Compound, Space group, Functional, Bulk modulus [GPa]
VPdS2, "P-6m2, hexagonal", PBEsol, 131